Simulation summary

## zircon-type lutetium orthovanadate, hydrogen replacing oxygen, 1-in-24 replacement
r2SCAN+D3(BJ) results
calculated gap between filled and empty levels: 0.444 eV

## tetragonal GaInB2N4 (I-42m), neutral indium vacancy, supercell of 32 atoms
DSH results
calculated gap between filled and empty levels: 0.000 eV
net spin moment of the cell: 3 μB
largest spin moment on one atom: 0.555 μB